{"compound": "Zr2VSSe5", "space_group": "P3m1", "method": "sX-LDA", "magnetic moment [μB/atom]": 0.12}
{"compound": "K4Co7O16", "space_group": "P21", "method": "CAM-B3LYP", "magnetic moment [μB/atom]": 0.41}
{"compound": "Ti5Co4Al", "space_group": "P4/mmm", "method": "AM05+SOC", "magnetic moment [μB/atom]": 0.31}
{"compound": "CeRu2Sb2", "space_group": "I4/mmm", "method": "PBEsol+SOC", "magnetic moment [μB/atom]": 0.14}
{"compound": "Ti4MoSe8", "space_group": "C2/m", "method": "DFT-HSE06", "magnetic moment [μB/atom]": 0.13}
{"compound": "CrHgO2", "space_group": "R-3m", "system": "AFM ↑↑↓↓", "method": "LDA (VWN)", "magnetic moment [μB/atom]": 0.00}
{"compound": "Ba2RuCoO6", "space_group": "Fm-3m", "method": "TM", "magnetic moment [μB/atom]": 0.61}
{"compound": "MnFe5Ga4", "space_group": "P4/mmm", "system": "+1.12% shear deformation between [100] and [001]", "method": "OFR2", "magnetic moment [μB/atom]": 0.47}
{"compound": "MnRuIr4", "space_group": "P2/m", "method": "TASK", "magnetic moment [μB/atom]": 0.44}
{"compound": "CeBiTe", "space_group": "P4/nmm", "system": "(100)-plane biaxial strain: -3%", "method": "BEEF-vdW", "magnetic moment [μB/atom]": 0.27}
{"compound": "MnN2Se2", "space_group": "P-3m1", "system": "(0001)-plane biaxial strain: +3%", "method": "DFT-PBEsol", "magnetic moment [μB/atom]": 0.60}
{"compound": "Y2CoPt", "space_group": "P4/mmm", "method": "DFT-PBEsol", "magnetic moment [μB/atom]": 0.11}
{"compound": "MnMoAs2", "space_group": "Pmn21", "system": "moments aligned in the same direction", "method": "DFT-r2SCAN", "magnetic moment [μB/atom]": 0.76}
{"compound": "K2TaRuO6", "space_group": "Fm-3m", "method": "DFT-r2SCAN", "remark": "not the ground state", "magnetic moment [μB/atom]": 0.29}
{"compound": "ordered Cs1.5Rb0.5IrClBr5", "space_group": "Pmm2", "system": "at p = 4 GPa", "method": "BEEF-vdW", "remark": "doubtful: the smearing may have much effect on the result", "magnetic moment [μB/atom]": 0.11}
{"compound": "Fe2InN", "space_group": "P63/mmc", "method": "DFT-HSE06", "magnetic moment [μB/atom]": 1.63}
{"compound": "Mn2CrSi", "space_group": "I4/mmm", "method": "DFT (LDA)", "remark": "doubtful", "magnetic moment [μB/atom]": 0.23}
{"compound": "Mn3Co4Pt", "space_group": "P-4m2", "method": "DFT-PBEsol", "remark": "doubtful", "magnetic moment [μB/atom]": 0.27}
{"compound": "CoMn2VO6", "space_group": "R3", "method": "DFT-HSE06", "remark": "doubtful", "magnetic moment [μB/atom]": 0.00}
{"compound": "MnCu2SeO6", "space_group": "R3", "system": "at the lattice parameters of MnCu2TeO6", "method": "mBEEF", "magnetic moment [μB/atom]": 0.34}
{"compound": "Pt4Co4Ga", "space_group": "I4/mmm", "method": "AM05", "magnetic moment [μB/atom]": 0.88}
{"compound": "HfCrRuAl", "space_group": "F-43m", "system": "moments aligned in the same direction", "method": "DFT-PBEsol", "magnetic moment [μB/atom]": 0.74}
{"compound": "CuAlF5", "space_group": "Immm", "method": "rSCAN", "magnetic moment [μB/atom]": 0.14}
{"compound": "UCoP2", "space_group": "P4/nmm", "system": "+1% [001] uniaxial strain", "method": "LDA+SOC", "magnetic moment [μB/atom]": 0.24}